Within PBEsol, Si₄CSn₃ (Pm) (under uniaxial strain of +3% in the [010] direction, other dimensions fixed) is found to have a density of states within about 0.2 eV of the Fermi level of 0.232 states/eV per atom, an energy relative to the unstrained cell of 5.904 meV/atom and a uniaxial stress, positive in tension of 2.432 GPa.
Nb₂TaZr₂N₅ (Imm2) (+2% strain applied along the [100] axis) was studied in r2SCAN, where its density of states within about 0.2 eV of the Fermi level equals 0.370 states/eV per atom and its uniaxial stress, positive in tension equals 6.094 GPa.
Within SCAN, Sn₂RbPCl₆ (P4/mmm) ((100) in-plane biaxial strain of -1.2%) is found to have a density of states within about 0.2 eV of the Fermi level of 1.397 states/eV per atom.
Within revPBE, Pd₂PtCoSi₄ (Pm) (+1.5% strain applied along the [001] axis) is found to have a density of states within about 0.2 eV of the Fermi level of 0.272 states/eV per atom.